Computed values

Crystal & Space group & System & Method & Result \\
\hline
CoPt$_{2}$RuSi$_{4}$ & Pm & under 1.5 GPa pressure & r²SCAN & longest Si–neighbour distance in the first coordination sphere 2.863 Å; (V − V$_{0}$)/V$_{0}$ -0.733 % \\
Pt$_{5}$PdGe$_{2}$Si & Amm2 & under 6 GPa pressure & r²SCAN & longest Si–neighbour distance in the first coordination sphere 2.538 Å; (V − V$_{0}$)/V$_{0}$ -2.693 % \\
ordered NiGe$_{0.25}$Si$_{0.75}$ & Pm & under 4 GPa pressure & GGA-PBE & longest Si–neighbour distance in the first coordination sphere 2.714 Å; (V − V$_{0}$)/V$_{0}$ -2.392 % \\
HfMoCo$_{2}$Si$_{2}$ & Pmc2$_{1}$ & (001) plane strained biaxially by +0.75% & GGA-PBE & longest Si–neighbour distance in the first coordination sphere 2.724 Å; strain component in the direction normal to (001) -0.607 % \\